First-principles data

| Compound | System | Functional | Remark | Result |
|---|---|---|---|---|
| a-SiO$_2$ with a surface OH coverage of 4.1 per nm² | reaction Ru(PhEt)(Et-chd) → Ru(PhEt)* + Et-chd (Ru(PhEt)(Et-chd) = (1-ethyl-1,4-cyclohexadiene)(ethylbenzene)ruthenium) at a full inhibitor layer of bis(dimethylamino)dimethylsilane (bound by SiMe2(NMe2)2 + H* → SiC4H12N* + C2H7N; 2.1 per nm²), less one molecule per cell,, 1.45 nm² supercell, gas pressure 10 Pa | transition-state theory on optB88-vdW//r2SCAN+rVV10 | not checked against measurements; from a constrained structure, not a true saddle; one patch of a glass that a learned potential made; other bonds change too; the constraint may raise the top; the products lie above the transition state; the reference layer relaxed to a lower form; the slab has a lower form; with estimated vibrations | log10 of the site-normalized net reaction rate in s⁻¹ at 150 °C, with competing channels neglected -23.2; log10 of the site-normalized net reaction rate in s⁻¹ at 250 °C, with competing channels neglected -18.6; log10 of the site-normalized net reaction rate in s⁻¹ at 350 °C, with competing channels neglected -15.9 |
| amorphous Si3N4 with 4.3 NH2 and 4.3 NH per nm² | reaction Ru(chd)(CO)3 → Ru(chd)(CO)2* + CO (Ru(chd)(CO)3 = tricarbonyl(1,3-cyclohexadiene)ruthenium), 1.16 nm² cell, gas at 10 Pa | transition-state theory on optB88-vdW//r2SCAN+rVV10 | r2SCAN+rVV10 missed its lab check on sticking probabilities; its edge-sharing tetrahedra may be unusually reactive; one patch of a glass that a learned potential made; the slab has a lower form | log10 of the site-normalized net reaction rate in s⁻¹ at 150 °C, with competing channels neglected -9.0; log10 of the site-normalized net reaction rate in s⁻¹ at 250 °C, with competing channels neglected -7.4; log10 of the site-normalized net reaction rate in s⁻¹ at 350 °C, with competing channels neglected -6.3; log10 of the site-normalized net reaction rate in s⁻¹ at 450 °C, with competing channels neglected -5.5 |